First-principles data

Task: estimate the r2SCAN+rVV10 result for NpMgBr6 in C2/m, monoclinic.
Answer: effective mass of holes in a direction inclined at 10° to [101] 7.7 m₀, m*h,b 10 m₀ and effective mass of holes in a direction inclined at 10° to [10−1] 29 m₀

Task: estimate the r2SCAN result for PdSm2O4 in Cmce, orthorhombic.
Answer: hole eff. mass (c direction) 1.4 m₀, m*h,b 1.4 m₀ and hole effective mass along a 49 m₀

Task: estimate the r2SCAN+rVV10 result for C12H13BN8 in P21, monoclinic.
Answer: hole mass 11° off the c-axis 7.2 m₀, m*h,b 8.9 m₀ and hole effective mass at 11° from the normal to the bc plane 18 m₀

Q: What does r2SCAN+rVV10 give for ZrBa2Te2S2 in I4/mmm, tetragonal?
A: The hole eff. mass (ab plane) is 0.67 m₀ and the hole eff. mass (c direction) is 0.26 m₀.

Task: estimate the r2SCAN+U result for VNiNa2F7 in Imma, orthorhombic.
Answer: hole eff. mass (c direction) 42 m₀ and hole effective mass along a 42 m₀

Task: estimate the r2SCAN+rVV10 result for VCl5 in P-1.
Answer: effective mass of holes in a direction inclined at 3° to [1−10] 2.9 m₀, effective mass of holes in a direction inclined at 4° to [110] 3.4 m₀ and m* of holes at 3° from the normal to (001) 14 m₀

Q: What does r2SCAN give for AgBa2TeO6 in I4/m, tetragonal?
A: The hole eff. mass (ab plane) is 2.5 m₀ and the hole eff. mass (c direction) is 9.3 m₀.

Task: estimate the r2SCAN+rVV10 result for TlCl4 in C2/m, monoclinic.
Answer: effective mass of holes in a direction inclined at 2° to [10−1] 4.3 m₀, effective mass of holes in a direction inclined at 19° to [101] 19 m₀ and m*h,b 29 m₀

Task: estimate the r2SCAN result for NpNa5O6 in C2/m, monoclinic.
Answer: effective mass of holes in a direction inclined at 7° to [10−1] 2.7 m₀, effective mass of holes in a direction inclined at 6° to [101] 7.7 m₀ and m*h,b 8.1 m₀

Q: What does r2SCAN+rVV10 give for RhLiRb2Br6 in P-3m1, trigonal?
A: The hole eff. mass (ab plane) is 4.4 m₀ and the hole eff. mass (c direction) is 2.5 m₀.

Task: estimate the r2SCAN+U result for Sr2Fe3Sb(PO4)6 in R3.
Answer: hole eff. mass (ab plane) 8.9 m₀ and hole eff. mass (c direction) 6.7 m₀

Task: estimate the r2SCAN+U result for BiMn2O6P in Pnma, orthorhombic.
Answer: m*h,b 1.1 m₀ and hole eff. mass (c direction) 4.2 m₀

Q: What does r2SCAN+rVV10 give for NbAgCs2Se4 in Fddd, orthorhombic?
A: The hole effective mass along a is 0.78 m₀, the m*h,b is 2.7 m₀ and the hole eff. mass (c direction) is 17 m₀.

Task: estimate the r2SCAN result for MoTbO4Cl in C2/m, monoclinic.
Answer: hole eff. mass (c direction) 0.57 m₀

Q: What does r2SCAN give for GaMnCuS4 in P4122, tetragonal?
A: The hole eff. mass (ab plane) is 0.86 m₀ and the hole eff. mass (c direction) is 0.81 m₀.

Q: What does r2SCAN+rVV10 give for C30H18N4O6 in P1, triclinic?
A: The effective mass of holes in a direction inclined at 3° to [111] is 18 m₀.

Q: What does r2SCAN give for LaYTeO6 in P-31c?
A: The hole eff. mass (ab plane) is 3.8 m₀ and the hole eff. mass (c direction) is 5.3 m₀.

Q: What does r2SCAN+rVV10 give for Ag2In2GeSe6 in Cc?
A: The hole eff. mass (c direction) is 0.88 m₀, the m*h,b is 0.93 m₀ and the hole effective mass perpendicular to the bc plane is 3.2 m₀.

Task: estimate the r2SCAN+rVV10 result for NaK2SbCl6 in P21/c, monoclinic.
Answer: m*h,b 6.3 m₀, m* of holes at 16° from the normal to (001) 9.3 m₀ and hole mass 16° off the a-axis 26 m₀

Q: What does r2SCAN+rVV10 give for RbNdS2 in R-3m?
A: The hole eff. mass (ab plane) is 0.68 m₀ and the hole eff. mass (c direction) is 3.8 m₀.

Q: What does r2SCAN+U give for FeGeSbO6 in P42nm?
A: The hole eff. mass (ab plane) is 1.5 m₀ and the hole eff. mass (c direction) is 2.1 m₀.

Task: estimate the r2SCAN+rVV10 result for Rb2S2 in P-62m, hexagonal.
Answer: hole eff. mass (ab plane) 17 m₀ and hole eff. mass (c direction) 1.7 m₀

Q: What does r2SCAN give for Cu4Gd4Rb2S9 in C2/m, monoclinic?
A: The m*h,b is 0.95 m₀, the hole effective mass along a is 1.6 m₀ and the mh* (⊥ ab plane) is 4.2 m₀.

Q: What does r2SCAN give for Mo3KCsO10 in P-1, triclinic?
A: The hole mass 4° off the a-axis is 7.2 m₀ and the hole mass mh at 14° off the b-axis is 40 m₀.

Task: estimate the r2SCAN+U result for ZrMnO3 in R-3, rhombohedral.
Answer: hole eff. mass (ab plane) 10 m₀ and hole eff. mass (c direction) 3.0 m₀

Task: estimate the r2SCAN+rVV10 result for C6H4O2N2 in P-1, triclinic.
Answer: effective mass of holes in a direction inclined at 14° to [110] 6.6 m₀, m* of holes at 16° from the normal to (001) 14 m₀ and effective mass of holes in a direction inclined at 10° to [1−10] 38 m₀

Q: What does r2SCAN give for NaCoIO6 in P312?
A: The hole eff. mass (ab plane) is 10 m₀ and the hole eff. mass (c direction) is 16 m₀.

Q: What does r2SCAN+rVV10 give for Sr2NaCsCl6 in R3, rhombohedral?
A: The hole eff. mass (ab plane) is 4.6 m₀ and the hole eff. mass (c direction) is 13 m₀.

Q: What does r2SCAN+rVV10 give for CeLa2Cs2Se6 in C2/m, monoclinic?
A: The hole mass 14° off the a-axis is 1.3 m₀, the m*h,b is 1.7 m₀ and the m* of holes at 14° from the normal to (001) is 5.0 m₀.

Task: estimate the r2SCAN+rVV10 result for Rb2KNpSe4 in P2/m.
Answer: m*h,b 1.7 m₀, effective mass of holes in a direction inclined at 6° to [101] 13 m₀ and effective mass of holes in a direction inclined at 8° to [10−1] 33 m₀

Task: estimate the r2SCAN result for Rb2Se2O7 in C2/c, monoclinic.
Answer: hole eff. mass (c direction) 21 m₀ and m*h,b 24 m₀

Q: What does r2SCAN give for AgGeTaO5 in C2/c?
A: The effective mass of holes in a direction inclined at 15° to [101] is 4.3 m₀, the effective mass of holes in a direction inclined at 10° to [10−1] is 11 m₀ and the m*h,b is 11 m₀.